Calculated properties

Calculations on hexagonal KAgSe (P6_3/mmc, No. 194) with r2SCAN+rVV10 yield a potassium 3p occupation number per atom of 6.0, a centroid of the occupied K 3p PDOS (E_VBM = 0) of -14.13 eV, a silver 4d occupation number per atom of 9.8, a centroid of the occupied Ag 4d PDOS (E_VBM = 0) of -4.13 eV, a selenium 4p occupation number per atom of 5.1 and a centroid of the occupied Se 4p PDOS (E_VBM = 0) of -2.51 eV.
Calculations on monoclinic La2Pt2Au3 (C2/m, No. 12) with r²SCAN yield a gold 5d occupation number per atom of 9.7 and a centre of gravity of the occupied Au 5d states with respect to the Fermi energy of -4.61 eV.
With r²SCAN, we obtain for monoclinic Zr2TiNi3PdAs4 (Pm, No. 6) a palladium 4d occupation number per atom of 9.1, a centre of gravity of the occupied Pd 4d states with respect to the Fermi energy of -4.16 eV, an arsenic 4s occupation number per atom of 1.6, a centre of gravity of the occupied As 4s states with respect to the Fermi energy of -12.14 eV, an arsenic 4p occupation number per atom of 3.8 and a centre of gravity of the occupied As 4p states with respect to the Fermi energy of -4.30 eV.
Calculations on monoclinic InBr3 (C2/m, No. 12) with r2SCAN+rVV10 yield an indium 5s occupation number per atom of 0.9, a centroid of the occupied In 5s PDOS (E_VBM = 0) of -5.43 eV, an indium 5p occupation number per atom of 1.5, a bromine 4p occupation number per atom of 5.3 and a centroid of the occupied Br 4p PDOS (E_VBM = 0) of -1.37 eV.